DFT results

[SevenNet-0+D3(BJ) (machine-learned potential)] cubic Y2O3 (space group No. 206): heat of formation = -3.67 eV per atom; vs observed: formation enthalpy -1900 kJ/mol (298 K)
[PBEsol] orthorhombic SnSb3 (space group No. 25), point defect H_i[0], Sn-rich limit, 32-atom supercell (remark: doubtful: it relaxed to a cell whose proportions differ from the given one's by over 8%): E_form = 0.91 eV
[r2SCAN] cubic La6Pd13Zn4 (space group No. 229): a-axis lattice constant = 9.713 Å
[PBEsol] rhombohedral Hf6NbC7 (space group No. 166), point defect O_i[0], 42-atom supercell: density of states N(E) averaged over approximately E_F ± 0.4 eV = 0.205 states/eV per atom
[PBEsol] CaIrO3 (space group Cmcm), (110) surface, 12.1 Å film: mean nearest-neighbour (NN) spacing = 2.011 Å, slab thickness d between the centres of the outermost atoms = 11.36 Å, min. internuclear distance = 1.838 Å
[HISS] monoclinic Zr3Nb2N5 (space group No. 12), (100) slab, 18.4 Å thick film: calculated bandgap energy = 0.00 eV
[r2SCAN] orthorhombic Sc2CoAs (space group No. 38): V/N = 17.3 Å³ per atom
[optPBE-vdW] RbZnP (space group P63/mmc), (11-20) surface, 8.1 Å film: calculated min. direct gap = 1.122 eV